Ba-Sr-Pd compound Ba$_{2}$SrPd$_{9}$ [C2/m, monoclinic], neutral Pd vacancy (V$_\text{Pd}$) (site 1 of 3), 36 atoms per supercell; HSE06; density of states within about 0.4 eV of the Fermi level 0.525 states/eV per atom
Cd3Zn3S4Te2 [Cm], neutral Te vacancy (next to 1 Cd and 3 Zn), 36-atom cell, from the pure elements; r²SCAN+SOC (remark: doubtful: it includes the strain energy of another functional's geometry); formation energy 2.26 eV